Simulation summary

Formula, Space group, Case, Theory, Remark, Result
Pca2_1 HfO2 (110) slab in vacuum (8 cation layers), -, "polar axis c, with 3 HF taken up on each face per 36 Å² cell", PBEsol on r2SCAN+rVV10 geometries, not checked against measurements, "surface energy (mean of both faces, relative to the crystal and free HF at 0 K) -0.98 J/m²; energy relative to the bulk monoclinic (P21/c) phase and free HF at 0 K -220.1 meV per cation; energy of the crystal that it was cut from relative to the bulk monoclinic (P21/c) phase 60.0 meV per cation; energy change from the bare film (per HF taken up, negative if favorable) -2.024 eV"
gaseous ReO2Cl3⁻, -, "doublet, anion of: trichlorodioxorhenium", ωB97X-D3(BJ), -, Hirshfeld spin population on each Cl atom 0.05
"(NH2 + H)/Si(100)-(2×1) (one pair per dimer, all NH2 on one side of the row)", -, "Cl atom (no bond to the surface; accepting 2 H bonds from N) of reacted Cl2 (split into Cl (on Si) and Cl (with no bond to the surface)), coverage 0.85 per nm²", HSE06 ΔSCF on r2SCAN+rVV10 geometries, other products may be lower, "core-level Cl 2p3/2 binding energy (from the vacuum level of the adsorbate-free surface, calibrated to one measured line) 200.88 eV"
surface-hydroxylated bixbyite In2O3(111) (3.4 × 10¹⁴ bridging OH/cm²) after HF uptake of 2.3 × 10¹⁴ cm⁻², -, 1.78 nm² cell, HSE06//r2SCAN+rVV10, "a rebuilt layer, which a real surface needn't reach", highest occupied level of the slab's upper half (relative to vacuum) -7.55 eV; lowest unoccupied level of the slab's upper half (relative to vacuum) -4.78 eV
gas-phase dissociative ionization e⁻ + Sn(tBu)(NMe2) → Sn(NMe2) + tBu⁺ + 2 e⁻, -, -, B2GP-PLYP-D3(BJ)//ωB97X-D3(BJ), not checked against measurements, thermochemical threshold energy at 0 K 8.65 eV
gas-phase dissociative ionization e⁻ + BCl(NEt2) → B(NEt2)⁺ + Cl + 2 e⁻, -, -, CCSD(T)//ωB97X-D3(BJ), not checked against measurements, thermochemical threshold energy at 0 K 11.71 eV
bare (100) face of TiN, -, "surface Ti atom (bonded to 5 N, and to C of the adsorbate; level with the adsorbate-free surface's top heavy atom) beside intact adsorbed MeCHO, coverage 0.86 per nm²", RPBE ΔSCF on r2SCAN+rVV10 geometries, "its lab check passed, but had no case like this; its calibration, in a metal, may not carry over", "core-level Ti 2p3/2 binding energy (from the Fermi level, calibrated to one measured line) 454.92 eV"
O vacancy that has trapped two H in amorphous In–Ga oxide of composition In:Ga = 1:1, -, "mean over sites, Fermi level at the conduction band minimum, against ½O2 and ½H2", DFT-r2SCAN, a learned potential made the glass; not checked against measurements, formation energy (charge +2) 2.84 eV; formation energy (charge 0) 4.10 eV
gas-phase electron-impact dissociative ionization e + SbH2(SH) → SbH(SH)⁺ + H + 2e, -, -, PBE0-D3(BJ)//ωB97X-D3(BJ), not checked against measurements, thermochemical threshold energy at 0 K 10.38 eV
gas-phase dissociative electron attachment e⁻ + GaMe2(nBu) → GaMe(nBu) + CH3⁻, -, -, B2GP-PLYP-D3(BJ)//ωB97X-D3(BJ), not checked against measurements, thermochemical threshold energy at 0 K 3.23 eV
α-cristobalite SiO2(101) surface with 4.9 single silanol groups per nm², -, "C atom (in C6H20HfN3O3Sn; bonded to 3 H and N; one of 6 alike) of the adsorbed product of the step Hf-O-H* + Sn(NMe2)4 → Hf-O-Sn(NMe2)3* + HNMe2 (earlier: HfCl4 binds at O-H and loses Cl as HCl, then H2O replaces the grafted group's Cl with OH, releasing HCl (three times)), coverage 0.61 per nm²", r2SCAN ΔSCF on r2SCAN+rVV10 geometries, "its lab check passed, but had no case like this; the product may have lower forms", "core-level C 1s binding energy (from the vacuum level of the adsorbate-free surface, calibrated to one measured line) 291.42 eV"
the gas-phase reaction ZnMe2(NH3) → ZnMe2 + NH3, -, -, ωB97M-V//PBE0-D3(BJ), not checked against measurements, bond dissociation enthalpy at 298 K 25.7 kJ/mol; Gibbs energy of reaction at 298 K and 1 bar -3 kJ/mol; Gibbs energy of reaction at 500 K and 1 bar -23 kJ/mol; Gibbs energy of reaction at 700 K and 1 bar -43 kJ/mol
the gas-phase dissociative electron attachment e⁻ + InMe(OMe)2 → InMe(OMe)⁻ + OCH3, -, -, r2SCAN-D4//ωB97X-D3(BJ), not checked against measurements, thermochemical threshold energy at 0 K 1.18 eV
cell of 16 MgO formula units in the NaCl structure with 1 Ba substituting for Mg, -, "stress-free, space group Im-3m, pseudocubic axes a ≤ b ≤ c", DFT (LDA), not checked against measurements, lattice constant a 4.285 Å; lattice constant b 4.285 Å; lattice constant c 4.285 Å; volume per formula unit 19.66 Å³
single molybdenum adatom on Co(0001) whose surface layer is a quarter Ga, -, -, RPBE, the same calculation in r2SCAN+rVV10 missed its lab check on metal adatoms; the added element's arrangement is assumed, adsorption energy from the free atom (negative if bound) -3.218 eV
Cl adatom on a freestanding 1T-phase SnS2 monolayer, -, -, dielectric-dependent range-separated hybrid r2SCAN, -, most stable charge with Fermi level in mid gap 1 e; highest stable charge 1 e; lowest stable charge -1 e
amorphous InGaZnO4 of low density (4.75 g/cm³), -, "O atom (neighbours Zn at 1.87 Å (which has 4 O), Zn at 1.99 Å (4 O), Zn at 2.06 Å (5 O), In at 2.24 Å (5 O)), defect-free, quenched sample 3, 1 eV broadening, energy scale calibrated to ZnO's measured peak", LAK with a full core hole on r2SCAN geometries, such values missed their lab check; a learned potential made the glass, onset of the O K-edge absorption (where the cross-section reaches 0.25 Mb) 531.43 eV; centroid of the O K-edge absorption (over 528 to 548 eV) 538.71 eV; peak energy of the O K-edge absorption (1st of 3 peaks) 533.8 eV; peak energy of the O K-edge absorption (2nd of 3 peaks) 538.0 eV; peak energy of the O K-edge absorption (3rd of 3 peaks) 542.6 eV
vacancy on the Au sublattice at the Al/Au-terminated (10-1) facet of AuAl (P21/m), -, "ideal cut, lowest-energy termination, cell with β = 92°", DFT-r2SCAN, not checked against measurements; a lower path may exist; this ideal face wouldn't be stable in equilibrium, Vineyard attempt frequency (across [010]) 19 THz; magnitude of the saddle's imaginary frequency (across [010]) 1.0 THz
Ti8C5, R-3m, r2SCAN structure, DFT-r2SCAN, -, "product ρλ of resistivity and mean free path (constant mean free path, along a) 31.4 ×10⁻¹⁶ Ω m²; product ρλ of resistivity and mean free path (constant mean free path, along c) 35.8 ×10⁻¹⁶ Ω m²; product ρλ of resistivity and mean free path (constant mean free path, from the conductivity's mean over directions) 32.7 ×10⁻¹⁶ Ω m²"
interstitial H near the interface of GeO2 on Ge(001), -, "1.7 Å into the amorphous GeO2 from interface 1, bonded to 1 O at charge +1, bonded to 1 H at charge -1", DFT-HSE06, one site in one model, "net spin moment (charge state +1) 0.00 μB; length of the H atom's shortest bond, to O (charge state +1) 1.002 Å; intrinsic atomic orbital (IAO) charge of the H atom (charge state +1) 0.40 e"
Al(EtCp) adsorbed on Al/Ir-terminated IrAl(110), -, -, rev-vdW-DF2, this method missed its lab check, "adsorption energy (negative if bound) -3.55 eV; formation energy (against Al(s), CH4(g) and H2(g)) 4.30 eV"
tetragonal BaTiO3, P4mm, Ru on Ba's site, r2SCAN with HSE06 band edges, the perfect host is probably unstable at 0 K; less sure for a partly filled d or f shell; the host's gap is unsure, transition level above valence band (+4/+2) 1.29 eV; transition level below conduction band (+4/+2) 2.02 eV; transition level above valence band (+2/+1) 1.95 eV; transition level below conduction band (+2/+1) 1.35 eV; transition level above valence band (+1/0) 2.29 eV; transition level below conduction band (+1/0) 1.02 eV
two-atom system of uncharged Kr and Cs in free space, -, "lowest electronic state found, spin-unrestricted", scalar-relativistic r2SCAN, -, expectation value of S² (0.7 Å apart) 0.75; expectation value of S² (0.8 Å apart) 0.75; expectation value of S² (0.9 Å apart) 0.75; expectation value of S² (1 Å apart) 0.75; expectation value of S² (1.1 Å apart) 3.76; expectation value of S² (1.2 Å apart) 3.76
"(010)-oriented β-Ga2O3 with a hydroxylated surface (5.8 bridging and 5.8 terminal OH per nm²), treated with HCl to an adsorbed density of 5.8 nm⁻²", -, "removal of one surface atom as GaCl3(g), 1.37 nm² cell", RPBE//r2SCAN+rVV10, "not checked against measurements; a rebuilt layer, which a real surface needn't reach; an upper bound", "removal energy (at the easiest site found, with any ligands taken from the surface) 1.00 eV"